| compound | space group | functional | remark | result |
|---|---|---|---|---|
| TiFe2Pb | Fm-3m | DFT-PBEsol | - | elastic constant C44 94.06 GPa; Poisson's ratio (Hill average) 0.294; longitudinal speed of sound in a polycrystal 5.331 km/s; transverse speed of sound in a polycrystal 2.879 km/s; elastic Debye temperature 398.2 K |
| RbAlSi | P63/mmc | PET-OMAD-S (machine-learned potential) | - | elastic constant C44 16.20 GPa; Poisson's ratio (Hill average) 0.186; longitudinal speed of sound in a polycrystal 4.936 km/s; transverse speed of sound in a polycrystal 3.066 km/s; elastic Debye temperature 325.1 K |
| Au2AgIn2Sn | P-4m2 | PET-OMAD-S (machine-learned potential) | - | elastic constant C44 3.85 GPa; Poisson's ratio (Hill average) 0.452; longitudinal speed of sound in a polycrystal 2.835 km/s; transverse speed of sound in a polycrystal 0.835 km/s; elastic Debye temperature 100.3 K |
| Mg2SiTe4 | I-42m | PET-MAD-S 1.6+D3(BJ) (machine-learned potential) | - | elastic constant C44 18.08 GPa; Poisson's ratio (Hill average) 0.321; longitudinal speed of sound in a polycrystal 3.106 km/s; transverse speed of sound in a polycrystal 1.597 km/s; elastic Debye temperature 164.8 K |
| Zn5S2SeTe2 | R3m | Stillinger-Weber (force field) | - | elastic constant C44 27.28 GPa; Poisson's ratio (Hill average) 0.335; longitudinal speed of sound in a polycrystal 5.324 km/s; transverse speed of sound in a polycrystal 2.652 km/s; elastic Debye temperature 307.4 K |
| LiAgIn2Se4 | I-4 | MACE-MPA-0+D3(BJ) (machine-learned potential) | - | elastic constant C44 19.83 GPa; highest zone-centre vibration of the computed cell 362.3 cm⁻¹; Poisson's ratio (Hill average) 0.363; longitudinal speed of sound in a polycrystal 3.366 km/s; transverse speed of sound in a polycrystal 1.559 km/s; elastic Debye temperature 175.2 K |
| LaScPt2Zn | I-4m2 | PET-OMAD-S (machine-learned potential) | - | elastic constant C44 11.12 GPa; Poisson's ratio (Hill average) 0.445; longitudinal speed of sound in a polycrystal 3.394 km/s; transverse speed of sound in a polycrystal 1.073 km/s; elastic Debye temperature 133.2 K |
| In2GaAlSb4 | I-4 | PET-MAD-S 1.6 (machine-learned potential) | - | elastic constant C44 31.61 GPa; Poisson's ratio (Hill average) 0.276; Vickers hardness (empirical estimate) 3.600 GPa; longitudinal speed of sound in a polycrystal 3.820 km/s; transverse speed of sound in a polycrystal 2.124 km/s; elastic Debye temperature 222.0 K |
| Rb2AuBr | Fm-3m | DFT-r2SCAN | - | elastic constant C44 8.33 GPa; Poisson's ratio (Hill average) 0.248; longitudinal speed of sound in a polycrystal 2.349 km/s; transverse speed of sound in a polycrystal 1.359 km/s; elastic Debye temperature 136.9 K |
| MgTiRhIn | F-43m | DFT-PBEsol | - | elastic constant C44 69.35 GPa; Poisson's ratio (Hill average) 0.366 |
| BaPdZn2 | R3m | PET-OMAD-S (machine-learned potential) | - | elastic constant C44 10.02 GPa; Poisson's ratio (Hill average) 0.333; longitudinal speed of sound in a polycrystal 3.291 km/s; transverse speed of sound in a polycrystal 1.648 km/s; elastic Debye temperature 192.3 K |
| AlVPd2 | P4/mmm | PET-OMAD-S (machine-learned potential) | - | elastic constant C44 118.4 GPa; Poisson's ratio (Hill average) 0.311; longitudinal speed of sound in a polycrystal 5.777 km/s; transverse speed of sound in a polycrystal 3.025 km/s; elastic Debye temperature 419.6 K |
| RbMgSbCl6 | P312 | PET-OMat-S (machine-learned potential) | - | elastic constant C44 5.67 GPa; Poisson's ratio (Hill average) 0.321; longitudinal speed of sound in a polycrystal 2.992 km/s; transverse speed of sound in a polycrystal 1.536 km/s; elastic Debye temperature 160.0 K |
| Rb2SBr4 | I4/mmm | PET-OMat-S (machine-learned potential) | - | elastic constant C44 3.97 GPa; Poisson's ratio (Hill average) 0.274; longitudinal speed of sound in a polycrystal 2.169 km/s; transverse speed of sound in a polycrystal 1.210 km/s; elastic Debye temperature 117.1 K |
| NaHg2GaS4 | I-42m | PET-OMat-S (machine-learned potential) | - | elastic constant C44 21.42 GPa; Poisson's ratio (Hill average) 0.366; longitudinal speed of sound in a polycrystal 3.458 km/s; transverse speed of sound in a polycrystal 1.588 km/s; elastic Debye temperature 181.2 K |
| SrFe2O6 | P-31m | DFT-PBEsol | not the ground state | elastic constant C44 43.33 GPa; largest spin moment on one atom 2.179 μB; Poisson's ratio (Hill average) 0.316; longitudinal speed of sound in a polycrystal 6.296 km/s; transverse speed of sound in a polycrystal 3.266 km/s; elastic Debye temperature 472.9 K |
| CsKTiF6 | P312 | PET-MAD-S 1.6 (machine-learned potential) | - | elastic constant C44 8.80 GPa; Poisson's ratio (Hill average) 0.361; longitudinal speed of sound in a polycrystal 3.014 km/s; transverse speed of sound in a polycrystal 1.405 km/s; elastic Debye temperature 169.0 K |
| PtPb2 | Fm-3m | SOGGA | - | elastic constant C44 11.40 GPa; Poisson's ratio (Hill average) 0.409; longitudinal speed of sound in a polycrystal 2.850 km/s; transverse speed of sound in a polycrystal 1.119 km/s; elastic Debye temperature 129.5 K |
| ZrAuAl | F-43m | DFT-PBEsol | - | elastic constant C44 65.68 GPa; Poisson's ratio (Hill average) 0.305; longitudinal speed of sound in a polycrystal 4.894 km/s; transverse speed of sound in a polycrystal 2.592 km/s; elastic Debye temperature 315.8 K |
| BaMg2As2O8 | R-3 | PET-OMat-S+D3(BJ) (machine-learned potential) | - | elastic constant C44 43.44 GPa; Poisson's ratio (Hill average) 0.228; longitudinal speed of sound in a polycrystal 5.327 km/s; transverse speed of sound in a polycrystal 3.162 km/s; elastic Debye temperature 441.9 K |
| CuSbN2 | I-42d | PET-OMAD-S (machine-learned potential) | - | elastic constant C44 49.19 GPa; Poisson's ratio (Hill average) 0.381; longitudinal speed of sound in a polycrystal 5.184 km/s; transverse speed of sound in a polycrystal 2.275 km/s; elastic Debye temperature 324.1 K |
| Ni2PdGe | P4/mmm | MACE-MPA-0 (machine-learned potential) | - | elastic constant C44 95.94 GPa; Poisson's ratio (Hill average) 0.315; longitudinal speed of sound in a polycrystal 5.436 km/s; transverse speed of sound in a polycrystal 2.825 km/s; elastic Debye temperature 403.5 K |
| MgLaYAl | F-43m | DFT (LDA) | - | elastic constant C44 53.81 GPa; Poisson's ratio (Hill average) 0.249; longitudinal speed of sound in a polycrystal 4.587 km/s; transverse speed of sound in a polycrystal 2.651 km/s; elastic Debye temperature 299.1 K |
| Na2LiAu3C6 | R32 | PET-OMat-S+D3(BJ) (machine-learned potential) | - | elastic constant C44 1.77 GPa; highest zone-centre vibration of the computed cell 2006 cm⁻¹; Poisson's ratio (Hill average) 0.291 |
| InNiSn | F-43m | DFT-HSE06 | - | elastic constant C44 41.47 GPa; Poisson's ratio (Hill average) 0.294; longitudinal speed of sound in a polycrystal 4.294 km/s; transverse speed of sound in a polycrystal 2.317 km/s; elastic Debye temperature 286.2 K |
| TiFeCoIn | F-43m | vdW-DF2 | - | elastic constant C44 73.77 GPa; Poisson's ratio (Hill average) 0.288; longitudinal speed of sound in a polycrystal 5.534 km/s; transverse speed of sound in a polycrystal 3.021 km/s; elastic Debye temperature 408.9 K |
| GaAl3N2P2 | P3m1 | DFT (LDA) | - | elastic constant C44 48.20 GPa; Poisson's ratio (Hill average) 0.290; Vickers hardness (empirical estimate) 8.671 GPa; longitudinal speed of sound in a polycrystal 7.623 km/s; transverse speed of sound in a polycrystal 4.143 km/s; elastic Debye temperature 558.9 K |
| Ba2CaWO6 | I4/m | PET-OMAD-S (machine-learned potential) | - | elastic constant C44 32.04 GPa; Poisson's ratio (Hill average) 0.311; longitudinal speed of sound in a polycrystal 5.236 km/s; transverse speed of sound in a polycrystal 2.741 km/s; elastic Debye temperature 373.2 K |
| Mg4PdAg | P4/mmm | MACE-MPA-0 (machine-learned potential) | doubtful: it relaxed to a cell whose proportions differ from the given one's by over 8% | elastic constant C44 46.22 GPa; Poisson's ratio (Hill average) 0.313; longitudinal speed of sound in a polycrystal 4.234 km/s; transverse speed of sound in a polycrystal 2.211 km/s; elastic Debye temperature 276.8 K |
| CaSc2O4 | Fd-3m | DFT-PBEsol | - | elastic constant C44 74.93 GPa; Poisson's ratio (Hill average) 0.342; longitudinal speed of sound in a polycrystal 7.761 km/s; transverse speed of sound in a polycrystal 3.803 km/s; elastic Debye temperature 539.3 K |
| Bi2STeF2 | P3m1 | PET-MAD-S 1.6+D3(BJ) (machine-learned potential) | - | elastic constant C44 4.14 GPa; Poisson's ratio (Hill average) 0.355 |
| CdZn7S7Se | P3m1 | PET-OMAD-S (machine-learned potential) | - | elastic constant C44 25.92 GPa; Poisson's ratio (Hill average) 0.314; longitudinal speed of sound in a polycrystal 4.985 km/s; transverse speed of sound in a polycrystal 2.598 km/s; elastic Debye temperature 317.8 K |